First-principles data

Compound	System	Theory	Remark	net GPC (Ru, 100 °C) [atoms/nm²]
AB-type thermal ALD of Ru on Ru(10-15) (A = Ru(Et)(Cp)(CO)2, B = H2O)	doses: 10 Pa for 2 s then 100 Pa for 10 s, with 5 s purges	a mean-field microkinetic model on rev-vdW-DF2 (worse than guessing on published processes)	this model missed its lab check; every site acts as a step edge in the model; the precursor already loosens a ligand as it lands; the model has no sink for the precursor's carbon, so any that stays limits growth; no growth of Ru, with solid C favoured; that may be false, as this functional puts deposition too far uphill	0.00